Computed values

Task: estimate the ωB97M-V//ωB97X-D3(BJ) result for gaseous SiCl2(NMe3) (name: dichloro(trimethylamine)silicon).
Answer: Si 3p AO contribution to the excess-electron MO (fragmented anion) 88 %, Cl 3p AO contribution to the excess-electron MO (fragmented anion) 8 % and RMS radius of the excess-electron orbital in the fragmented anion 1.9 Å

Task: estimate the r²SCAN-D4//ωB97X-D3(BJ) result for the gas-phase silylation reaction TaCl₅ + SiHCl₃ → Ta(SiCl₃)Cl₄ + HCl (remark: not checked against measurements).
Answer: ΔH of reaction at 298 K 128.5 kJ mol⁻¹